Simulation summary

Crystal & Space group & System & Theory & Result \\
\hline
monoclinic ScO2 & C2/m & +2.4% biaxial strain in the (001) plane & HSE06 & longest distance from O to its first shell of neighbours 2.170 Å; strain normal to the (001) plane -2.296 % \\
monoclinic C2H12N12O4 & C2/c & at 1 GPa & HSE06+D3 & longest distance from O to its first shell of neighbours 1.003 Å; change in volume -3.515 % \\
monoclinic Sr5CaO6 & C2/m & -3% biaxial strain in the (010) plane & HSE06 & longest distance from O to its first shell of neighbours 2.617 Å; strain normal to the (010) plane 2.031 % \\
orthorhombic Bi2GeO5 & Cmc21 & -2.4% uniaxial strain along [010] & r²SCAN & longest distance from O to its first shell of neighbours 2.776 Å; mean transverse strain 0.630 % \\